Relaxed structures from a DFT study of interstitial Ni in Ga3AlP4 (P-43m)

They can include metastable forms and reference structures, such as a clean host or a free molecule. Learned potentials proposed many of the starting structures, and made any amorphous part.

A periodic cell (Al6Ga18NiP24, charge +2, net moment 2 μB), relaxed in DD-RSH-CAM with forces of up to 0.19 eV/Å left:
49
Lattice="-5.4595 -5.4595 5.4595 -5.4595 5.4595 5.4595 -5.4595 0 -10.9189" pbc="T T T"
P -6.8 1.34 -6.85
Ga -8.164 -2.597 -5.49
Al -5.44 0.018 -5.46
Ga -8.176 2.642 -5.479
P -9.589 -4.065 -4.088
P -6.783 -1.337 -4.095
P -9.546 1.341 -4.099
Ga -10.847 2.793 -2.807
Ga -10.966 -2.658 -2.682
Ga -8.152 0.013 -2.735
Ga -2.725 -0.003 -2.748
Ga -5.374 2.676 -2.689
P -6.785 -4.071 -1.36
P -9.511 -1.362 -1.382
P -4.091 -1.345 -1.377
P -12.229 1.387 -1.399
P -6.805 1.372 -1.366
P -9.555 4.091 -1.345
Ga -8.156 -2.719 0
Al -10.793 0.015 -0.005
Al -5.447 0.002 -0.012
Al -0.1 0.007 -0.032
Ni -13.645 0.07 0.024
Ga -8.158 2.734 -0.002
P -9.528 -4.092 1.334
P -4.083 1.373 1.336
P -6.805 4.122 1.342
P -12.234 -1.37 1.356
P -1.379 -1.366 1.351
P -6.803 -1.348 1.351
P -9.516 1.386 1.371
Ga -5.455 -2.719 2.708
Ga -8.16 0.004 2.717
Ga -2.736 0.013 2.702
Ga -10.891 2.74 2.721
Ga -5.508 2.684 2.658
Ga -13.612 -0.007 2.832
P -6.834 -4.073 4.057
P -9.538 -1.339 4.082
P -4.108 -1.332 4.065
P -6.811 1.372 4.096
Ga -8.189 -2.724 5.433
Al -10.901 0.005 5.442
Al -5.451 0.017 5.437
Ga -8.193 2.739 5.425
P -6.802 -1.363 6.78
P -9.564 1.389 6.788
Ga -8.192 0.007 8.067
P -9.562 -1.363 9.535

A periodic cell (Al6Ga18NiP24), relaxed in DD-RSH-CAM with forces of up to 0.18 eV/Å left:
49
Lattice="-5.4595 -5.4595 5.4595 -5.4595 5.4595 5.4595 -5.4595 0 -10.9189" pbc="T T T"
Ga -8.175 0 -8.199
P -9.545 -1.353 -6.827
P -6.814 1.356 -6.821
Al -10.91 -5.439 -5.452
Al -10.905 0 -5.458
Al -5.447 0.01 -5.456
Ga -8.183 -2.696 -5.448
Ga -8.172 2.71 -5.45
P -9.608 -4.065 -4.065
P -12.27 -1.359 -4.103
P -6.804 -1.349 -4.093
P -9.554 1.361 -4.09
Ga -10.929 -2.689 -2.688
Ga -5.449 -2.723 -2.727
Ga -8.176 0.008 -2.727
Ga -2.722 0 -2.733
Ga -10.897 2.757 -2.734
P -4.088 -1.355 -1.357
P -12.254 1.363 -1.386
P -6.809 1.363 -1.352
P -14.991 -1.344 -1.346
P -9.535 -1.348 -1.349
P -9.544 4.099 -1.346
Ga -8.176 -2.725 0.007
Al -10.895 0.007 0.007
Al -5.447 0.003 0.008
Ga -8.174 2.73 0.009
Ni -13.419 0.317 0.314
P -9.547 -4.091 1.365
P -12.254 -1.383 1.368
P -6.808 -1.356 1.368
P -9.546 1.369 1.37
P -4.087 1.368 1.364
P -6.806 4.105 1.362
Ga -5.448 -2.726 2.733
Ga -8.172 0.01 2.731
Ga -5.446 2.74 2.737
Ga -10.89 -2.728 2.758
Ga -13.645 0.015 2.765
P -6.814 -4.097 4.089
P -9.535 -1.348 4.108
P -12.264 1.371 4.106
P -6.804 1.365 4.104
Ga -8.172 -2.733 5.461
Al -10.908 0.006 5.462
Ga -8.178 2.731 5.458
P -9.553 1.37 6.817
P -6.809 4.1 6.81
Ga -8.174 0.012 8.167

A periodic cell (Al6Ga18NiP24, charge -1, net moment 1 μB), relaxed in DD-RSH-CAM:
49
Lattice="-5.4595 -5.4595 5.4595 -5.4595 5.4595 5.4595 -5.4595 0 -10.9189" pbc="T T T"
Ga -8.176 -0.009 -8.196
P -6.814 1.356 -6.829
Ga -8.186 -2.702 -5.464
Al -10.914 -0.003 -5.456
Al -5.46 -0.002 -5.466
Ga -8.184 2.719 -5.464
P -9.561 -4.076 -4.089
P -6.813 -1.353 -4.093
P -9.557 1.357 -4.098
P -4.089 1.351 -4.101
Ga -10.929 -2.697 -2.714
Ga -8.197 -0.008 -2.73
Ga -2.717 0.004 -2.728
Ga -5.439 2.696 -2.709
Ga -10.903 2.759 -2.749
P -4.093 -1.364 -1.364
P -12.271 1.38 -1.378
P -6.823 1.35 -1.356
P -9.552 4.104 -1.361
P -9.563 -1.352 -1.347
Ga -8.188 -2.734 0.001
Al -16.349 0.003 -0.001
Ni -13.639 -0.008 0.005
Al -10.943 0.002 -0.001
Al -5.456 0 -0.002
Ga -8.189 2.72 -0.002
P -12.265 -1.383 1.375
P -6.818 -1.364 1.358
P -9.568 1.362 1.358
P -4.091 1.351 1.353
P -6.819 4.092 1.352
Ga -5.461 -2.733 2.724
Ga -13.644 -0.001 2.729
Ga -8.195 0.005 2.722
Ga -10.913 2.727 2.732
Ga -5.473 2.697 2.707
P -6.807 -4.098 4.099
P -9.553 -1.366 4.102
P -4.102 -1.352 4.089
P -12.276 1.367 4.097
P -6.826 1.351 4.098
P -4.106 4.081 4.083
Ga -8.185 -2.74 5.455
Al -10.917 0.006 5.457
Ga -8.186 2.725 5.454
P -6.822 -1.356 6.816
P -9.56 1.367 6.817
P -6.81 4.105 6.804
Ga -8.189 0 8.181

A periodic cell (Al6Ga18NiP24, charge -1, net moment 1 μB), relaxed in DD-RSH-CAM with forces of up to 0.11 eV/Å left:
49
Lattice="-5.4595 -5.4595 5.4595 -5.4595 5.4595 5.4595 -5.4595 0 -10.9189" pbc="T T T"
Al -5.46 0.001 -10.913
P -6.804 1.335 -6.837
Ga -8.185 -2.646 -5.465
Al -10.917 -0.008 -5.46
Al -5.457 -0.007 -5.46
Ga -8.184 2.691 -5.464
P -9.577 -4.052 -4.072
P -6.798 -1.347 -4.079
P -9.563 1.336 -4.091
P -4.079 1.342 -4.1
Ga -10.878 2.811 -2.771
Ga -10.953 -2.646 -2.694
Ga -8.193 -0.018 -2.725
Ga -2.707 0.003 -2.729
Ga -5.422 2.658 -2.69
P -4.087 -1.353 -1.361
P -12.252 1.402 -1.398
P -9.545 -1.358 -1.335
P -6.831 1.344 -1.345
P -9.541 4.109 -1.344
Ga -8.176 -2.743 0.011
Ni -13.64 -0.008 0.004
Al -10.913 -0.001 -0.008
Al -5.456 0.004 -0.004
Ga -8.18 2.715 0.011
P -1.371 -1.358 1.332
P -4.086 1.343 1.343
P -12.244 -1.394 1.386
P -6.823 -1.354 1.352
P -9.568 1.368 1.364
P -6.808 4.085 1.355
Ga -5.477 -2.726 2.714
Ga -8.202 0.006 2.721
Ga -2.721 -0.017 2.72
Ga -10.898 2.734 2.742
Ga -5.49 2.658 2.688
Ga -13.639 -0.002 2.756
P -6.81 -4.091 4.096
P -9.56 -1.372 4.096
P -4.118 -1.346 4.076
P -6.836 1.341 4.101
P -12.259 1.375 4.102
P -4.128 4.069 4.072
Ga -8.196 -2.744 5.445
Ga -8.199 2.716 5.444
Al -10.916 0.002 5.456
P -6.834 -1.352 6.801
P -9.578 1.376 6.813
Ga -8.196 -0.003 8.155

A periodic cell (Al6Ga18NiP24, charge -2), relaxed in DD-RSH-CAM:
49
Lattice="-5.4595 -5.4595 5.4595 -5.4595 5.4595 5.4595 -5.4595 0 -10.9189" pbc="T T T"
Ga -8.166 -0.013 -8.193
P -6.808 1.36 -6.833
Ga -8.184 -2.688 -5.465
Al -5.464 -0.005 -5.474
Ga -8.183 2.729 -5.466
Al -10.909 -0.005 -5.448
P -9.557 -4.062 -4.088
P -6.81 -1.348 -4.088
P -4.089 1.344 -4.1
P -9.558 1.362 -4.098
Ga -10.901 2.783 -2.754
Ga -10.93 -2.671 -2.714
Ga -13.648 0.001 -2.725
Ga -8.206 -0.012 -2.733
Ga -2.712 0.009 -2.728
Ga -5.438 2.677 -2.703
P -4.092 -1.366 -1.364
P -6.828 1.344 -1.354
P -12.269 1.394 -1.381
P -9.546 4.112 -1.361
P -9.564 -1.347 -1.337
Ga -8.187 -2.743 0.006
Al -16.33 0.003 0.006
Ni -13.637 -0.005 0.003
Al -10.961 0.001 -0.006
Al -5.456 0.006 -0.003
Ga -8.187 2.713 0.002
P -12.263 -1.388 1.376
P -6.818 -1.366 1.356
P -4.089 1.344 1.353
P -9.575 1.359 1.355
P -6.813 4.082 1.353
Ga -5.467 -2.738 2.722
Ga -13.644 0 2.716
Ga -8.2 0.01 2.721
Ga -10.908 2.72 2.735
Ga -5.475 2.677 2.703
P -6.8 -4.102 4.103
P -9.556 -1.376 4.102
P -4.105 -1.347 4.085
P -6.829 1.343 4.101
P -12.277 1.367 4.097
P -4.11 4.076 4.082
Ga -8.188 -2.749 5.452
Al -10.918 0.01 5.456
Ga -8.191 2.716 5.451
P -6.831 -1.347 6.816
P -9.563 1.366 6.821
P -6.81 4.11 6.793

A periodic cell (Al6Ga18NiP24, charge -2), relaxed in DD-RSH-CAM:
49
Lattice="-5.4595 -5.4595 5.4595 -5.4595 5.4595 5.4595 -5.4595 0 -10.9189" pbc="T T T"
Ga -8.173 -0.01 -8.201
P -6.803 1.343 -6.839
Ga -8.186 -2.663 -5.464
Al -10.919 0 -5.455
Al -5.455 0 -5.467
Ga -8.185 2.662 -5.464
P -9.58 -4.054 -4.072
P -6.803 -1.339 -4.085
P -9.567 1.343 -4.088
P -4.079 1.341 -4.102
Ga -10.884 2.791 -2.769
Ga -10.949 -2.663 -2.696
Ga -8.198 -0.009 -2.724
Ga -2.707 -0.002 -2.73
Ga -5.417 2.65 -2.685
P -6.807 -4.08 -1.353
P -4.095 -1.355 -1.37
P -12.25 1.401 -1.394
P -9.546 4.112 -1.356
P -9.553 -1.357 -1.336
P -6.828 1.341 -1.345
Ga -8.18 -2.733 0.013
Ni -13.64 0 0.003
Al -10.911 0.006 0.001
Al -5.456 -0.005 -0.002
Ga -8.181 2.724 0.002
P -4.086 1.341 1.342
P -12.244 -1.409 1.385
P -6.819 -1.354 1.363
P -9.561 1.371 1.36
P -6.806 4.086 1.352
Ga -5.466 -2.728 2.724
Ga -8.205 0.001 2.724
Ga -5.492 2.65 2.684
Ga -10.907 2.73 2.73
Ga -13.632 0.009 2.755
P -6.812 -4.09 4.096
P -9.563 -1.371 4.104
P -4.112 -1.337 4.082
P -6.837 1.341 4.102
P -4.127 4.056 4.073
Ga -8.196 2.727 5.442
Al -5.461 -5.452 5.456
Ga -8.191 -2.738 5.451
Al -10.919 0.004 5.456
P -6.83 -1.349 6.811
P -9.572 1.379 6.808
P -6.82 4.101 6.791
Ga -8.2 0.01 8.155

A periodic cell (Al6Ga18NiP24, charge +3, net moment 3 μB), relaxed in DD-RSH-CAM with forces of up to 0.10 eV/Å left:
49
Lattice="-5.4595 -5.4595 5.4595 -5.4595 5.4595 5.4595 -5.4595 0 -10.9189" pbc="T T T"
P -6.789 1.349 -6.854
Ga -8.163 -2.631 -5.491
Al -5.441 0.009 -5.458
Ga -8.169 2.643 -5.485
P -9.59 -4.077 -4.084
P -6.789 -1.341 -4.098
P -9.542 1.351 -4.104
Ga -10.85 2.79 -2.808
Ga -10.953 -2.654 -2.688
Ga -8.148 0.008 -2.738
Ga -2.73 -0.01 -2.75
Ga -5.369 2.678 -2.677
P -6.784 -4.064 -1.361
P -9.503 -1.355 -1.38
P -4.093 -1.335 -1.373
P -12.23 1.384 -1.399
P -6.809 1.38 -1.365
P -9.559 4.091 -1.346
Ga -8.155 -2.723 0.001
Ni -13.64 0.02 0.006
Al -10.791 0.014 -0.008
Al -5.448 0.004 -0.011
Al -0.103 0.003 -0.015
Ga -8.16 2.736 -0.007
P -9.532 -4.08 1.337
P -4.08 1.379 1.337
P -6.811 4.133 1.338
P -12.223 -1.361 1.372
P -1.391 -1.367 1.358
P -6.8 -1.341 1.35
P -9.511 1.394 1.37
Ga -5.515 2.686 2.644
Ga -5.461 -2.727 2.711
Ga -8.159 -0.005 2.717
Ga -2.739 0.009 2.71
Ga -10.888 2.733 2.721
Ga -13.632 0.009 2.834
P -6.837 -4.073 4.061
P -9.533 -1.329 4.089
P -4.105 -1.337 4.07
P -6.81 1.382 4.092
P -4.119 4.099 4.061
Ga -8.185 -2.725 5.439
Al -10.901 0.004 5.444
Al -5.448 0.013 5.432
Ga -8.196 2.734 5.423
P -6.798 -1.355 6.78
P -9.567 1.4 6.79
Ga -8.184 0.016 8.062

A periodic cell (Al6Ga18NiP24, charge +1, net moment 1 μB), relaxed in HSE06 with forces of up to 0.11 eV/Å left:
49
Lattice="-5.4595 -5.4595 5.4595 -5.4595 5.4595 5.4595 -5.4595 0 -10.9189" pbc="T T T"
P -6.818 -1.355 -9.546
Ga -8.18 0.009 -8.183
P -9.551 -1.345 -6.819
P -6.802 1.363 -6.822
Al -10.907 0.016 -5.454
Ga -8.174 -2.658 -5.447
Al -5.442 0.016 -5.441
Ga -8.172 2.684 -5.449
P -9.563 -4.064 -4.064
P -12.265 -1.357 -4.097
P -6.796 -1.345 -4.076
P -9.546 1.365 -4.078
Ga -10.872 2.78 -2.751
Ga -10.931 -2.679 -2.684
Ga -5.435 -2.715 -2.716
Ga -8.166 0.013 -2.715
Ga -2.718 0.009 -2.717
Ga -5.401 2.71 -2.674
P -9.525 -1.353 -1.35
P -4.081 -1.349 -1.351
P -12.243 1.395 -1.373
P -6.795 -4.071 -1.344
P -6.808 1.372 -1.347
P -9.54 4.105 -1.338
Ga -8.167 -2.716 0.021
Ni -13.618 0.013 0.012
Al -10.86 0.015 0.013
Al -5.443 0.007 0.013
Al -0.024 0.016 0.011
Ga -8.167 2.737 0.015
P -9.535 -4.084 1.371
P -12.243 -1.371 1.393
P -6.805 -1.349 1.375
P -9.533 1.383 1.383
P -4.075 1.372 1.369
P -6.815 4.118 1.368
Ga -5.452 -2.715 2.739
Ga -8.169 0.01 2.737
Ga -5.482 2.709 2.698
Ga -13.633 0.023 2.804
P -6.812 -4.079 4.099
P -9.529 -1.34 4.116
P -6.812 1.376 4.111
P -4.103 4.092 4.089
Ga -8.176 -2.723 5.465
Al -10.904 0.011 5.471
Ga -8.18 2.743 5.463
P -9.553 1.387 6.828
Ga -8.173 0.021 8.136

A periodic cell (Al6Ga18NiP24, charge +1, net moment 1 μB), relaxed in DD-RSH-CAM:
49
Lattice="-5.4595 -5.4595 5.4595 -5.4595 5.4595 5.4595 -5.4595 0 -10.9189" pbc="T T T"
P -6.816 -1.351 -9.553
Ga -8.178 0.011 -8.187
P -9.553 -1.34 -6.822
P -6.798 1.357 -6.818
Al -10.905 0.015 -5.457
Ga -8.178 -2.649 -5.446
Al -5.441 0.015 -5.439
Ga -8.17 2.678 -5.447
P -9.574 -4.059 -4.06
P -12.26 -1.354 -4.104
P -6.793 -1.341 -4.076
P -9.55 1.36 -4.08
Ga -10.869 2.787 -2.755
Ga -10.935 -2.673 -2.678
Ga -5.436 -2.715 -2.714
Ga -8.167 0.013 -2.713
Ga -2.718 0.008 -2.718
Ga -5.399 2.705 -2.671
P -12.233 1.401 -1.376
P -6.792 -4.074 -1.34
P -9.526 -1.349 -1.344
P -4.085 -1.344 -1.349
P -6.806 1.367 -1.342
P -9.542 4.105 -1.329
Ga -8.167 -2.718 0.022
Ni -13.62 0.01 0.003
Al -10.86 0.016 0.014
Al -5.444 0.007 0.014
Al -0.027 0.02 0.009
Ga -8.165 2.734 0.018
P -9.537 -4.089 1.369
P -12.235 -1.376 1.4
P -6.803 -1.346 1.372
P -9.537 1.379 1.382
P -4.077 1.369 1.364
P -6.81 4.121 1.366
Ga -5.452 -2.715 2.737
Ga -8.168 0.01 2.738
Ga -5.485 2.703 2.697
Ga -13.634 0.021 2.807
P -6.81 -4.082 4.097
P -9.532 -1.337 4.118
P -6.811 1.371 4.116
P -4.11 4.09 4.086
Ga -8.175 -2.723 5.464
Al -10.903 0.011 5.471
Ga -8.182 2.744 5.46
P -9.555 1.386 6.823
Ga -8.173 0.021 8.132
